First-principles data

compound & case & theory & remark & log10 θeq of the intact molecule at 250 °C, neglecting reactions \\
\hline
amorphous SiO2 with 4.1 OH/nm² & bis(2,4-dimethylpentadienyl)ruthenium adsorbed on a full inhibitor layer of acetic acid (bound by AcOH + OH* → C2H3O2* + H2O; 3.4 per nm²), 1.45 nm² cell, gas at 10 Pa & transition-state theory on HSE06-D3(BJ)//r²SCAN+rVV10 & not checked against measurements; one patch of a glass that a learned potential made; the slab has a lower form; with estimated vibrations & -8.1 \\